{"compound": "B₄C₄Nb₇", "space_group": "Immm, No. 71", "system": "r²SCAN geometry, a < b < c setting", "method": "LAK", "resistivity–mean free path product for transport along a, constant-λ approximation [×10⁻¹⁶ Ω m²]": 14.0, "b-axis ρ₀λ figure of merit in the constant-mean-free-path approximation [×10⁻¹⁶ Ω m²]": 16.5, "c-axis ρ₀λ figure of merit in the constant-mean-free-path approximation [×10⁻¹⁶ Ω m²]": 59.4, "ρλ product (constant mean free path, from the direction-averaged conductivity) [×10⁻¹⁶ Ω m²]": 20.1}
{"compound": "InLu₂Ni₂", "space_group": "Cmmm, No. 65", "system": "in the setting with a < b", "method": "PBEsol", "remark": "not checked against measurements", "resistivity–mean free path product for transport along a, constant-λ approximation [×10⁻¹⁶ Ω m²]": 9.53, "b-axis ρ₀λ figure of merit in the constant-mean-free-path approximation [×10⁻¹⁶ Ω m²]": 27.3, "c-axis ρ₀λ figure of merit in the constant-mean-free-path approximation [×10⁻¹⁶ Ω m²]": 11.4, "direction-averaged ρ₀λ product (constant mean free path approximation) [×10⁻¹⁶ Ω m²]": 13.1}
{"compound": "α-BW", "method": "TASK", "remark": "not checked against measurements", "resistivity–mean free path product for transport along a, constant-λ approximation [×10⁻¹⁶ Ω m²]": 9.30, "c-axis ρ₀λ figure of merit in the constant-mean-free-path approximation [×10⁻¹⁶ Ω m²]": 14.4, "direction-averaged ρ₀λ product (constant mean free path approximation) [×10⁻¹⁶ Ω m²]": 10.5}